Computed values

Formula, Space group, Theory, Result
AgAlZr, "Amm2, no. 38", r2SCAN+SOC, density of states N(E) averaged over approximately E_F ± 0.4 eV 0.607 states/eV per atom
HfP₆Y₃Zr₂, "C2/m, no. 12", GGA-PBEsol, density of states N(E) averaged over approximately E_F ± 0.4 eV 0.358 states/eV per atom; G_Hill 72.03 GPa; E_VRH 179.8 GPa; highest Gamma-point phonon wavenumber of the calculated cell 346.8 1/cm; mixing enthalpy with respect to R3̄m YHfP₂ and R3̄m YZrP₂ -0.34 meV per atom; Poisson's ratio (Hill) 0.248